Q: What does r2SCAN give for a-InGaZnO4 with interstitial O (charge state q = -1, O with one Ga neighbor at 1.89 Å and In neighbors at 2.14 and 2.24 Å) (remark: a learned potential made the glass)?
A: The AIM charge q(O) of that atom is -1.04 e.

Q: What does r2SCAN give for interstitial oxygen in amorphous indium gallium zinc oxide (In:Ga:Zn = 2:1:1) (defect charge -1, three O–Zn bonds of 1.90, 1.94 and 1.98 Å) (remark: a learned potential made the glass)?
A: The AIM charge q(O) of that atom is -1.07 e.

Q: What does r2SCAN give for interstitial O in amorphous In-Ga-Zn oxide (In:Ga:Zn = 3:2:1) (charge -1, with O bonded to Ga at 1.88 Å, Zn at 1.93 Å, In at 2.19 Å) (remark: a learned potential made the glass)?
A: The AIM charge q(O) of that atom is -1.13 e.

Task: estimate the r2SCAN result for interstitial O in amorphous In-Ga-Zn oxide (In:Ga:Zn = 1:1:4) (charge -1, with O bonded to Zn at 2.01 Å, Zn at 2.02 Å, Zn at 2.04 Å) (remark: a learned potential made the glass; a lower form of another sort isn't counted).
Answer: AIM charge q(O) of that atom -0.95 e

Q: What does r2SCAN give for interstitial O in amorphous In-Ga-Zn oxide (In:Ga:Zn = 4:1:1) (charge -1, with O bonded to In at 2.08 Å, In at 2.12 Å, In at 2.29 Å) (remark: a learned potential made the glass)?
A: The AIM charge q(O) of that atom is -1.09 e.

Task: estimate the r2SCAN result for interstitial O in amorphous In-Ga oxide (In:Ga = 1:2) (charge -1, with O bonded to Ga at 1.91 Å, Ga at 1.95 Å, In at 2.08 Å) (remark: a learned potential made the glass).
Answer: AIM charge q(O) of that atom -1.28 e

Q: What does r2SCAN give for oxygen interstitial defect in a-Ga-Zn-O, Ga/Zn = 1/2 (defect charge -1, three O–Zn bonds of 1.97, 1.99 and 1.99 Å) (remark: a learned potential made the glass)?
A: The AIM charge q(O) of that atom is -0.97 e.

Q: What does r2SCAN give for interstitial oxygen in amorphous indium gallium zinc oxide (In:Ga:Zn = 5:1:3) (charge -1, with O bonded to Zn at 1.94 Å, Zn at 1.95 Å, Zn at 2.11 Å, Zn at 2.12 Å) (remark: a learned potential made the glass)?
A: The AIM charge q(O) of that atom is -1.21 e.

Q: What does r2SCAN give for interstitial O in amorphous In-Zn oxide (In:Zn = 1:1) (charge -1, with O bonded to Zn at 1.89 Å, In at 2.20 Å, In at 2.31 Å) (remark: a learned potential made the glass)?
A: The AIM charge q(O) of that atom is -1.14 e.

Q: What does r2SCAN give for interstitial oxygen in amorphous indium gallium zinc oxide (In:Ga:Zn = 1:2:1) (charge -1, with O bonded to Zn at 2.03 Å, Ga at 2.03 Å, Ga at 2.10 Å, Zn at 2.14 Å) (remark: a learned potential made the glass)?
A: The AIM charge q(O) of that atom is -1.02 e.

Task: estimate the r2SCAN result for interstitial oxygen in amorphous indium gallium zinc oxide (In:Ga:Zn = 1:4:1) (charge -1, with O bonded to Ga at 1.94 Å, Zn at 2.01 Å, Ga at 2.13 Å) (remark: a learned potential made the glass).
Answer: AIM charge q(O) of that atom -0.98 e

Q: What does r2SCAN give for interstitial O in amorphous In-Ga-Zn oxide (In:Ga:Zn = 3:1:1) (charge -1, with O bonded to Ga at 1.93 Å, Ga at 1.95 Å, In at 2.10 Å) (remark: a learned potential made the glass; a lower form of another sort isn't counted)?
A: The AIM charge q(O) of that atom is -1.17 e.